DFT results

- alpha-quartz SiO<sub>2</sub> in P3<sub>2</sub>21, Sn substitutional on Si adjacent to an O interstitial, charge -2, C1 symmetry, atom: the defect's O, with 2 Si and 1 Sn as neighbours: RPBE at r2SCAN's lattice single-atom (Einstein) wavenumber (stiffest axis, with all other atoms held) 674 cm-1
- 4H-SiC in P63mc, interstitial F next to interstitial O, 4H polytype, charge +1, Cs symmetry, atom: the defect's F, with 1 C and 1 Si as neighbours: DFT-r2SCAN single-atom (Einstein) wavenumber (stiffest axis, with all other atoms held) 624 cm-1, single-atom (Einstein) wavenumber (middle axis, with all other atoms held) 500 cm-1, single-atom (Einstein) wavenumber (softest axis, with all other atoms held) 439 cm-1